Calculations on Ge on N's site in WN (Pm-3m) (rich limits set by the pure elements or spontaneous vacancies, ignoring other compounds) with optB86b-vdW on r2SCAN geometries (remark: not checked against measurements) yield a solution energy (W-rich, Ge from bulk Ge) of 3.85 eV and a solution energy (N-rich, Ge from bulk Ge) of 4.94 eV.

With r2SCAN meta-GGA, we obtain for an O atom (bonded to 1 In and 3 Zn; 3.19 Å from the defect) at an O vacancy (charge 0; the missing O was bonded to 1 In and 2 Zn; nearest metals Zn at 1.4 Å, Zn at 1.7 Å, In at 1.9 Å, Zn at 3.4 Å and Zn at 3.5 Å) in amorphous In-Zn oxide (In:Zn = 1:1) (remark: not checked against measurements; a learned potential made the glass; with the core hole its sign may differ) an initial-state O 1s binding-energy shift (relative to its element's mean in the defect-free film) of 0.12 eV and an initial-state O 1s binding-energy shift (relative to the same atom without the defect) of 0.01 eV.

Calculations on an Al atom (in AlCl; bonded to Cl, and to 3 O of the surface) of the adsorbed product of the step O-H* + O-AlMeCl* → (O)2AlCl* + CH4 (earlier: AlMe2Cl monomer binds at O-H and loses Me as CH4) on hydroxylated h-La2O3(0001) with 10.0 OH nm⁻² (coverage 0.83 per nm²) with PBEsol ΔSCF on r2SCAN+rVV10 geometries (remark: not checked against measurements; one of several forms of this termination; the surface is metastable, as it has a lower form; the product may have lower forms; a little less sure, as it converged slowly) yield a core-level Al 2p3/2 binding-energy shift (relative to Al bonded to 2 C and Cl in gaseous AlMe2Cl) of -3.83 eV.

Calculations on (CH3)3CNH2* → CH3C(CH2)(CH3)NH2* + H* on Mo(110) precovered with 2.7 CH2CHCH2/nm² (1.12 nm² cell) with harmonic transition-state theory on rev-vdW-DF2 (remark: this method missed its lab check on clean surfaces' barriers; any barrier to entering the layer is left out; may be too fast, as any rise to the separated fragments isn't counted) yield a log10 of the reaction probability per collision from the gas (300 °C, if the layer doesn't block it) of -2.0.

With DFT (PBEsol), we obtain for Zn migration along the hcp Ru (10-11)[1-210] symmetric tilt GB (remark: the same calculation in r2SCAN missed its lab check) an energy of the substitutional Zn above the most stable state of Zn there of 0.00 eV and an energy of the pair of substitutional Zn and a vacancy on Ru sites above the most stable state of Zn there of 2.08 eV.

Calculations on the gas-phase abstraction InCl3 + GeH3 → InCl2 + GeH3Cl with PW6B95-D3(BJ)//ωB97X-D3(BJ) (remark: the same calculation in ωB97M-V missed its lab check on activation energies) yield an activation enthalpy at 298 K (from separated reactants, doublet path) of -18.1 kJ/mol.

Calculations on an N atom (bonded to 2 Si at 1.73 to 1.79 Å and 1 Sb at 2.07 Å; bonded to the added Sb; 5.0 Å into the amorphous Si3N4 from the other interface) at a Si dangling bond (backed by three N) with Sb in place of the Si (charge +1; spin moment 1 μB; 6.7 Å into the amorphous Si3N4 from the interface) in a stack of SiO2 over Si3N4 with r2SCAN ΔSCF on HSE06 geometries (remark: atoms' shifts narrowly missed their lab check; one small model of the interface; the mean of any spin-split line) yield a core-level N 1s binding-energy shift (relative to the mean line inside the amorphous Si3N4 without the defect) of 0.33 eV.

Calculations on a Se-for-O substitution in YAG (Al5Y3O12) with r2SCAN meta-GGA yield a Bader charge of the Se atom (defect charge +6) of 1.93 e, a Bader charge of the Se atom (defect charge +4) of 0.86 e, a Bader charge of the Se atom (defect charge +2) of -0.37 e, a Bader charge of the Se atom (defect charge +1) of -0.95 e and a Bader charge of the Se atom (defect charge 0) of -1.43 e.

With r2SCAN meta-GGA, we obtain for Si-doped BP (F-43m, 6.7×10²⁰ cm⁻³, 1.56% of P sites substituted) (periodic array of neutral dopants, at the undoped r2SCAN lattice, no spin-orbit coupling) (remark: not checked against measurements) a Fermi level below the valence band edge (undoped host with as many holes in rigid bands) of 0.229 eV and a density of states at the Fermi level (undoped host with as many holes in rigid bands) of 4.5e+21 per eV per cm³.

With HSE06 hybrid DFT, we obtain for a Ti-for-Hf substitution next to a Zr-for-Hf substitution in HfO2 (Pca21) (charge +1, spin 1/2, about C1 symmetry, nucleus: Zr with 7 O at 2.01 to 2.51 Å, part of the defect, 4.68 Å from the atom with the most spin) (remark: hardly checked against measurements for such a metal; a lower, rearranged state exists; the electron may be partly the host's own; the isotropic part lacks core polarization) an axial ⁹¹Zr hyperfine coupling b (A∥ = a + 2b) of -1.39 MHz.

With r2SCAN+rVV10//rev-vdW-DF2, we obtain for Al(CH3)Cl2(ads) → Al(CH3)Cl(ads) + Cl(ads) on RuAl(110) with mixed Al/Ru termination (remark: this method puts whole depositions too far uphill; the slab's lower magnetic state isn't used) a reaction energy (each species adsorbed separately) of -0.03 eV.

Calculations on interstitial Ti in zinc-blende GaAs (F-43m) (charge +2, spin 1, about C3v symmetry) with HSE06 hybrid DFT yield a net spin on all the As atoms of 0.24 electrons, a net spin on all the Ga atoms of 0.13 electrons and a net spin on all the Ti atoms of 1.63 electrons.

With r2SCAN meta-GGA, we obtain for an O atom (bonded to 2 In and 1 Ga; 3.10 Å from the defect) at an O vacancy holding one H (charge +1; as H on metal; the missing O was bonded to 1 In and 2 Ga; nearest metals Ga at 1.6 Å, In at 2.2 Å, Ga at 2.8 Å, In at 3.4 Å and Ga at 3.6 Å) in amorphous indium gallium oxide with an atomic In:Ga ratio of 1:1 (remark: such values missed their lab check; a learned potential made the glass; includes a lasting rearrangement of the glass) a quadrupole coupling C_Q of ¹⁷O of 4.74 MHz and a field-gradient asymmetry η of 0.30.

Calculations on H_i in the interfacial region of HfSiO4 on Si(001) (0.2 Å into the amorphous HfSiO4 from interface 1, the upper (001) face of Si against HfSiO4, bonded to 1 Hf + 1 Si at charge +1, bonded to 1 Si at charge -1) with HSE06 hybrid DFT (remark: one site in one model) yield a net spin moment (charge state -1) of 0.00 μB, a length of the H atom's shortest bond, to Si (charge state -1) of 1.496 Å and an intrinsic atomic orbital (IAO) charge of the H atom (charge state -1) of -0.16 e.

With HSE06//r2SCAN+rVV10, we obtain for the reaction 1/2 O2(g) → O(surface) on Ge(111), with one H on each top Ge atom, after adsorbing 0.8 O per nm² (1.25 nm² cell) (remark: r2SCAN+rVV10 missed its lab check on metals) a mean reaction energy (from zero up to this coverage) of -2.45 eV.

Calculations on a W-for-In substitution in AlInP2 (P-4m2) with DD-RSH-CAM yield a distance from the W atom to its nearest neighbour, P (charge +2) of 2.34 Å, a displacement of the W atom from the lattice site (charge +2) of 0.02 Å, a distance from the W atom to its nearest neighbour, P (charge +1) of 2.38 Å, a displacement of the W atom from the lattice site (charge +1) of 0.02 Å, a distance from the W atom to its nearest neighbour, P (charge 0) of 2.41 Å and a displacement of the W atom from the lattice site (charge 0) of 0.03 Å.